formula  space group  functional  remark  magnetic moment [Bohr magnetons per atom]
tetragonal Al7CuLa2  P4mm  r²SCAN  -  0.00
monoclinic Sn16In31NiSe16  P2  r2SCAN+rVV10  the magnetic order is undecided  0.00
Ca4Ru6O19  I23  r²SCAN  -  0.00
monoclinic CdPb2TeO6  P21/c  r²SCAN  -  0.00
cubic Cr4GaTe8  F-43m  r²SCAN  -  0.86
triclinic Ti7NbC16O48  P-1  r²SCAN  the magnetic order is undecided  0.01
tetragonal ZnPt2Nb  P4/mmm  r²SCAN  -  0.00
monoclinic VAl15Cu8O32  C2/m  r2SCAN+U  the magnetic order is undecided  0.04
calcium magnesium orthosilicate olivine  -  r²SCAN  -  0.00
tetragonal Sn3Be8PdSi4As16  I-4  r²SCAN  -  0.00
triclinic WYO4Br  P-1  HSE06  -  0.00
zinc-blende lithium fluoride  -  r²SCAN  -  0.00